Si–O bond cleavage in Si(OH)F$_2$-OSiH$_3$ (a cluster model of SiO$_2$) by OH⁻ in aqueous solution, 1 extra explicit H2O, etchant concentration 1 mol/L, stepwise via adduct; DLPNO-CCSD(T)/CBS//B3LYP-D4 plus ωB97M-V/SMD solvation (remark: this method missed its lab check; with so few waters the barrier may be far off); overall free-energy barrier ΔG‡ (25 °C, largest climb from the reactants or any earlier minimum): 68.5 kJ/mol; log10 of the per-bond transition state theory rate in s⁻¹ at 25 °C in 1 M etchant: 0.8
near-interface H interstitial in SiO$_2$/Si(111), interface 2, 9.0 Å deep in Si, 2 bonded Si neighbours when charged +1, 1 when charged -1; TASK (remark: one site in one model; the same calculation in HSE06 missed its lab check); effective correlation energy U_eff at charge state 0: -0.07 eV